First-principles data

compound, symmetry, functional, bulk modulus [GPa]
hexagonal Nb2RhAl3, P6_3/mmc, GGA-PBEsol, 175
monoclinic BaSrRhO3, C2/m, GGA-PBEsol, 112